Computed values

Ge$_2$Te$_3$ (#162), temperature: 300, mass of: Ge, mass: 12.0
functional: Boltzmann equation in r2SCAN+rVV10, with Ge's mass set to 12
remark: without scattering by electrons
lattice thermal conductivity along b at 300 K by the Boltzmann equation in r2SCAN, with one element's mass changed: 3.94 W/(m K)
lattice thermal conductivity along c at 300 K by the Boltzmann equation in r2SCAN, with one element's mass changed: 1.39 W/(m K)

ScHfN (#156)
functional: r2SCAN
density: 8.36 g/cm³
energy above competing phases: 109 meV/atom
cohesive energy: 6.42 eV/atom
states at Fermi level: 0.46 per eV per atom

double perovskite Sr$_2$CaTeO$_6$
functional: PBEsol
energy of formation: -2.5 eV/atom

CrB-type WB(010) surface
functional: r2SCAN+rVV10
surface energy: 3.0 J/m2

enstatite (MgSiO$_3$)
functional: HSE06
computed band gap: 6.8 eV
expt.: band gap = 8.8 eV (enstatite, 300 K, normal-incidence specular reflectance)

K6Pb2O5 (P-1)
functional: MPB, on r2SCAN with the gap of HSE06
shortest wavelength at which a waveguide's dispersion is anomalous: 1038 nm

V$_3$InN (#221)
functional: r2SCAN
density: 6.93 g/cm³
energy above competing phases: 114 meV/atom
cohesive energy: 4.82 eV/atom
states at Fermi level: 0.71 per eV per atom

Gd(OH)3 (P63/m)
functional: r2SCAN
energy of formation: -2.1 eV/atom

HgSnS$_3$ (#20)
functional: HSE06
complexity factor of the holes in HSE06: 1.4
hole mass in HSE06, in the lightest direction: 1.03 mₑ
hole mass in HSE06, in the heaviest direction: 1.45 mₑ
least vertical distance from the holes' band to the next, near its edge, in HSE06: 0.05 eV
assured complexity factor of the holes in HSE06: 1.2
assured density-of-states mass of the holes in HSE06: 1.32 mₑ

MnNiAl (#194)
functional: r2SCAN
shear modulus: 68 GPa
Young's modulus: 175 GPa

CaPrCrO$_4$ (#36)
functional: r2SCAN+U
remark: 4f moments left out
net moment: 0.0 μB/atom

PbPt$_2$Te$_3$ (#164)
functional: r2SCAN, from the optical spectrum
plasma energy of the free electrons: 3.56 eV

KSnO2 (P-1)
functional: r2SCAN+rVV10
electrons' distance to the next band at their edge: 0.28 eV
holes' least distance to the next band, among the states near their edge: 0.31 eV
hole mass in the lightest direction: 1.27 mₑ
hole mass in the heaviest direction: 18.61 mₑ
distance from the holes' edge to the other spin's: 0.00 eV
holes' distance to the next band at their edge: 0.48 eV

SbSeS$_5$ (#1)
functional: DD-r2SCANH with spin-orbit coupling
computed band gap: 2.8 eV

Zr4N5 (C2/m)
functional: r2SCAN
net moment: 0.0 μB/atom

SrSnGeO5 (C2/c)
functional: an independent-particle absorption spectrum (r2SCAN, shifted to HSE06's gap)
computed height of the onset of absorption above the band gap: 0.50 eV
birefringence at 589 nm: 0.037
refractive index at 589 nm: 1.82